When the reaction O-H* + RuCpEt(CO)2 → O-RuEt(CO)2* + CpH (RuCpEt(CO)2 = dicarbonyl(cyclopentadienyl)(ethyl)ruthenium) on amorphous SiO2 with a methylated surface, used as a model of SiOCH, having 2.8 Si-CH3 and 1.4 OH per square nanometer (A = 1.45 nm², P = 10 Pa) is calculated with transition-state theory on optB88-vdW//r²SCAN+rVV10 (remark: r2SCAN+rVV10 missed its lab check on sticking probabilities; one patch of a glass that a learned potential made; the slab may have a lower form), the Ea(from adsorbed state, 250 °C) in the Arrhenius rate law is 1.12 eV, the log10 of the rate constant from the adsorbed state in s⁻¹ at 250 °C is 2.0, the log10(k_−1/s⁻¹) for the reverse step at 250 °C is 9.7 and the log10 of the probability of reaction per gas-surface collision at 250 °C is -9.4.